Simulation summary

Cr at the Zn position (CrZn) in wurtzite zinc oxide in P6$_3$mc (net spin 2 μB at charge +2 and 3 μB at charge +1) was studied in HISS + one-dimensional multiphonon theory with HSE06 coupling (remark: from an extrapolated curve; other routes probably dominate; such values missed their lab check badly, and real capture can be far faster), where its electron-capture cross section of the +2 charge state at 300 K, direct multiphonon process equals 1.9e-16 cm².